[the study of doping limits (r2SCAN+rVV10, against HSE06's band edges)] Ca₂Ga₂Se₅ (P-3m1): depth of the n-type pinning level below the bottom of the conduction band = -0.808 eV, lowest Fermi level attainable by p-type doping, referenced to the VBM = -0.11 eV
[the study of doping limits (r2SCAN, against HSE06's band edges)] CdZnSeS (R3m): depth of the n-type pinning level below the bottom of the conduction band = -0.46 eV, lowest Fermi level attainable by p-type doping, referenced to the VBM = -0.39 eV, lower of the n-type and p-type doping limits = -0.46 eV
[the study of doping limits (r2SCAN+rVV10, against HSE06's band edges)] Hg₂ZnSe₃ (Cc): depth of the n-type pinning level below the bottom of the conduction band = -0.62 eV, lowest Fermi level attainable by p-type doping, referenced to the VBM = -0.15 eV, lower of the n-type and p-type doping limits = -0.62 eV
[the study of doping limits (r2SCAN+rVV10, against HSE06's band edges)] RhSbTe (P213): depth of the n-type pinning level below the bottom of the conduction band = -0.43 eV, lowest Fermi level attainable by p-type doping, referenced to the VBM = 0.16 eV
[the study of doping limits (r2SCAN+rVV10, against HSE06's band edges)] wurtzite-stannite Cu2ZnGeS4 (Pmn21): depth of the n-type pinning level below the bottom of the conduction band = 0.95 eV, lowest Fermi level attainable by p-type doping, referenced to the VBM = 0.16 eV
[the study of doping limits (r2SCAN+rVV10, against HSE06's band edges)] ZnBe₃Te₄ (P-43m): depth of the n-type pinning level below the bottom of the conduction band = 0.81 eV, lowest Fermi level attainable by p-type doping, referenced to the VBM = -0.82 eV
[the study of doping limits (r2SCAN+rVV10, against HSE06's band edges)] Ba₂BiInSe₅ (Cmc2₁): depth of the n-type pinning level below the bottom of the conduction band = 0.04 eV
[the study of doping limits (r2SCAN+rVV10, against HSE06's band edges)] Cu₄CdZnSn₂S₈ (P-42m): depth of the n-type pinning level below the bottom of the conduction band = 0.449 eV, lowest Fermi level attainable by p-type doping, referenced to the VBM = 0.20 eV
[the study of doping limits (r2SCAN, against HSE06's band edges)] Zn₃AuGaS₅ (P1): depth of the n-type pinning level below the bottom of the conduction band = 1.637 eV, lowest Fermi level attainable by p-type doping, referenced to the VBM = 1.19 eV
[the study of doping limits (r2SCAN, against HSE06's band edges)] ErBi₂O₄I (P4/mmm): depth of the n-type pinning level below the bottom of the conduction band = -0.32 eV, lowest Fermi level attainable by p-type doping, referenced to the VBM = 0.36 eV
[the study of doping limits (r2SCAN+rVV10, against HSE06's band edges)] o-MgB₁₂C₂: depth of the n-type pinning level below the bottom of the conduction band = 0.53 eV, lowest Fermi level attainable by p-type doping, referenced to the VBM = -0.01 eV
[the study of doping limits (r2SCAN, against HSE06's band edges)] β-AgVO₃ (Cm): depth of the n-type pinning level below the bottom of the conduction band = 0.78 eV